Computed values

According to r²SCAN, PtCuAl3 [P2_1/m] has a theoretical E_g of 0.00 eV.
According to r²SCAN, Sc6CBi2 [Fm-3m] has an unscreened free-carrier plasma energy ħω_p of 2.54 eV, an energy of the lowest plasmon mode of 14.53 eV, an absorptance averaged over the solar spectrum in the opaque limit of 54 %, a visible transmittance T_vis at a film thickness of 10 nm of 41 % and an avg. Im ε_inter for λ from 800 to 2500 nm of 28.
At the r²SCAN level, MoRhPt [Imm2] shows an average QTAIM charge of Mo of 0.98 e, an average QTAIM charge of Rh of -0.32 e and an average QTAIM charge of Pt of -0.67 e.
At the r²SCAN shifted to the HSE06 gap level, barium cadmium tantalate (Ba3CdTa2O9) [P-3m1] shows a long-wavelength refractive index of 2.04, an optical permittivity ε_opt of 4.16, a RI at 589 nm of 2.08, a birefringence Δn at long wavelengths of 0.015, a birefringence (λ = 589 nm) of 0.017 and a V_d of 37.
According to r²SCAN, ScFe5 [F-43m] has an interband contribution to ε_2 at 3 eV of 15 and an interband contribution to ε_2 at 5 eV of 8.0.
At the r²SCAN level, Ca3AgSn2 [Pnma] shows an EFG V_zz (Ag) of 10.4 ×10²¹ V/m² and a quadrupole asymmetry parameter for silver of 0.09.
At the r²SCAN level, Sc4PtC2 [Cmcm] shows a bulk modulus B_0 of 126 GPa.
At the r²SCAN+rVV10 level, Sr5As3F [I4/mcm] shows an occupation n_4s per As atom of 1.8, a normalized first moment of the occupied As 4s projected density of states about the VBM of -9.47 eV, an occupation n_4p per As atom of 4.9, a normalized first moment of the occupied As 4p projected density of states about the VBM of -1.44 eV, an occupation n_2p per F atom of 5.7 and a normalized first moment of the occupied F 2p projected density of states about the VBM of -7.22 eV.
According to r²SCAN+U, Zn3Cr4PaO12 [Im-3] has a volume-normalised absorption cross-section of a small spherical particle in water over 400–700 nm of 4.2 μm²/μm³ and a volume-normalised absorption cross-section of a small spherical particle in water over 700–1350 nm of 1.0 μm²/μm³.
According to r²SCAN, Gd4Ni6Al23 [C2/m] has a d_NN(Ni–Al) of 2.32 angstrom, a shortest Al–Al distance of 2.59 angstrom and a d_NN(Gd–Al) of 3.04 angstrom.
According to r²SCAN+rVV10, KGeVTe3 [P2_1/m] has a magnetic moment of 0.33 Bohr magnetons per atom.
According to r²SCAN, Sr2Sc2Ge2O [I4/mmm] has an average Bader volume per Sr atom of 20.9 Å3, an average Bader volume per Sc atom of 11.3 Å3, an average Bader volume per Ge atom of 40.1 Å3 and an average Bader volume per O atom of 13.6 Å3.